Calculated properties

With r²SCAN+rVV10, we obtain for the reaction AsH3 → AsH2* + H* (opening one of the surface's Si-Si bonds) on Si(100)-(2×1), with one Cl on each dimer atom (1.18 nm² cell) a length of the new As-Si bond in the product of 2.39 Å and a length of the new H-Si bond in the product of 1.50 Å.